DFT results

Compound & Space group & Functional & Largest normal-mode wavenumber at the simulation cell's Brillouin-zone center [cm^-1] & Hill-averaged Poisson ratio & Longitudinal wave velocity of the polycrystalline aggregate [km/s] & v$_t$ (polycrystal) [km/s] & Debye temperature from elastic constants [K] \\
\hline
K2NaGaH6 & Fm-3m & SG4 & 1512 & 0.190 & 5.029 & 3.113 & 434.9 \\